First-principles data

a-HfO2 on a-InGaZnO4, O atom (bonded to 2 Ga at 1.81 to 1.82 Å with an angle of 110°; 3.7 Å from the defect's centre; 4.4 Å into the amorphous InGaZnO4 from the interface) at a Ga vacancy with added 2 H (charge -1; 4.0 Å into the amorphous InGaZnO4 from the interface) in a stack
functional: PBEsol ΔSCF on HSE06 geometries
remark: atoms' shifts narrowly missed their lab check; one small model of the interface; includes a wider rearrangement of the stack; the passivant doesn't stay bonded at the defect
O 1s CLS vs. the same atom with the defect absent: -0.70 eV
O 1s core-level shift in the initial-state approximation, with respect to the same atom in the absence of the defect: -0.58 eV
contribution of final-state screening to the oxygen 1s XPS shift compared with the same atom without the defect: -0.12 eV

hydroxylated h-La2O3(0001) with 10.0 OH nm⁻², surface O atom (bonded to 4 La; 3.4 Å below the adsorbate-free surface's top heavy atom) beside reacted SiCl4 (split into Cl3Si (on O) and Cl (on La)), coverage 0.83 per nm²
functional: r2SCAN ΔSCF on r2SCAN+rVV10 geometries
remark: its lab check passed, but had no case like this; one of several forms of this termination; the surface is metastable, as it has a lower form; the substrate's O line converged slowly; other products may be lower; a little less sure, as it converged slowly
O 1s binding energy shift relative to the substrate peak: -0.47 eV
final-state (screening) contribution to the O 1s binding energy shift from the substrate line: -0.20 eV